Simulation summary

At the PBEsol ΔSCF on r²SCAN+rVV10 geometries level, a surface Si atom (bonded to 3 Si, and to Cu of the adsorbate; 0.1 Å below the adsorbate-free surface's top heavy atom) beside the adsorbed product of the step Si-H* + Cu(hfac)2 → Si-Cu(hfac)* + Hhfac on Si(100)-(2×1), with one H on each dimer atom (coverage 0.85 per nm²) (remark: its lab check passed, but had no case like this; the product may have lower forms) shows a BE(Si 2p3/2) relative to E_vac of the surface prior to adsorption (single-line experimental calibration) of 103.97 eV and a binding energy offset of the silicon 2p3/2 photoemission peak from the substrate's own peak of -0.02 eV.

At the PBEsol ΔSCF on r²SCAN+rVV10 geometries level, a Si atom (in SiH3; bonded to 3 H, and to O of the surface) of the adsorbed product of the step O-H* + SiH3(NiPr2) → O-SiH3* + HNiPr2 on AlN(10-10) with one OH on each surface Al atom and one H on each surface N atom (adsorption density 1.08 nm⁻²) (remark: its lab check passed, but had no case like this; the surface is metastable, as it has a lower form; the product may have lower forms) shows a BE(Si 2p3/2) relative to E_vac of the surface prior to adsorption (single-line experimental calibration) of 106.01 eV.

According to r²SCAN ΔSCF on r²SCAN+rVV10 geometries, a surface Si atom (bonded to Si and 2 Ge, and to F of the adsorbate; 0.5 Å below the adsorbate-free surface's top heavy atom) beside reacted F2 (split into 2 × F (on Si)) on pristine Si0.5Ge0.5(100) with buckled dimers in a p(2×2) arrangement (adsorption density 0.82 nm⁻²) (remark: one random arrangement of the alloy; other products may be lower) has a BE(Si 2p3/2) relative to E_vac of the surface prior to adsorption (single-line experimental calibration) of 105.30 eV, a binding energy offset of the silicon 2p3/2 photoemission peak from the substrate's own peak of 1.09 eV, an initial-state term of ΔEB(Si 2p3/2) relative to the substrate line of 0.78 eV and a Si 2p3/2 core-level shift from the substrate line (final-state part only) of 0.31 eV.

At the PBEsol ΔSCF on r²SCAN+rVV10 geometries level, a Si atom (in C2H6Si; bonded to 2 C, and to 3 Rh of the surface) of the adsorbed product of the step SiMe3* → SiMe2* + Me* (earlier: SiMe3(NMe2) dissociates at its bond to NMe2) on bare Rh(111) surface (adsorption density 1.01 nm⁻²) (remark: its lab check passed, but had no case like this; the product may have lower forms) shows a Si 2p3/2 core-level binding energy relative to EF (calibrated against one experimental peak) of 99.25 eV.

According to PBEsol ΔSCF on r²SCAN+rVV10 geometries, a Si atom (bonded to O and 3 C) of intact adsorbed SiMe3(OMe) on unpassivated germanium (100) in the p(2×2) tilted-dimer structure (adsorption density 0.78 nm⁻²) (remark: its lab check passed, but had no case like this) has a BE(Si 2p3/2) relative to E_vac of the surface prior to adsorption (single-line experimental calibration) of 106.43 eV.

According to r²SCAN ΔSCF on r²SCAN+rVV10 geometries, a surface Si atom (bonded to 4 Co and 2 Si, and to Ti of the adsorbate; 1.4 Å below the adsorbate-free surface's top heavy atom) beside reacted TiI4 (split into I3Ti (on Co and Si) and I (on Co and Si)) on uncovered (111) face of CoSi2 with a terminal silicon–cobalt–silicon trilayer (adsorption density 0.91 nm⁻²) (remark: its lab check passed, but had no case like this; other products may be lower) has a Si 2p3/2 core-level binding energy relative to EF (calibrated against one experimental peak) of 99.68 eV, a binding energy offset of the silicon 2p3/2 photoemission peak from the substrate's own peak of 0.29 eV, an initial-state term of ΔEB(Si 2p3/2) relative to the substrate line of 0.25 eV and a Si 2p3/2 core-level shift from the substrate line (final-state part only) of 0.04 eV.

At the PBEsol ΔSCF on r²SCAN+rVV10 geometries level, a surface Si atom (bonded to 4 Ni and Si, and to Ta of the adsorbate; 0.1 Å above the adsorbate-free surface's top heavy atom) beside reacted TaF5 (split into F4Ta (on Si) and F (on Si)) on bare NiSi(010), in the setting Pnma, whose b is the shortest axis (coverage 0.89 per nm²) (remark: its lab check passed, but had no case like this; the thin slab distorts; the surface is metastable, as it has a lower form; other products may be lower) shows a Si 2p3/2 core-level binding energy relative to EF (calibrated against one experimental peak) of 99.11 eV and a binding energy offset of the silicon 2p3/2 photoemission peak from the substrate's own peak of -0.66 eV.

According to r²SCAN ΔSCF on r²SCAN+rVV10 geometries, a surface Si atom (bonded to 3 O, and to O of the adsorbate; 1.4 Å below the adsorbate-free surface's top heavy atom) beside reacted atomic O (turned into HO2 (with OH from the slab, on Si)) on α-quartz SiO2(10-10) with 7.6 vicinal silanols per nm² (coverage 0.76 per nm²) (remark: its lab check passed, but had no case like this; other products may be lower) has a BE(Si 2p3/2) relative to E_vac of the surface prior to adsorption (single-line experimental calibration) of 108.87 eV, a binding energy offset of the silicon 2p3/2 photoemission peak from the substrate's own peak of 0.08 eV, an initial-state term of ΔEB(Si 2p3/2) relative to the substrate line of -0.02 eV and a Si 2p3/2 core-level shift from the substrate line (final-state part only) of 0.10 eV.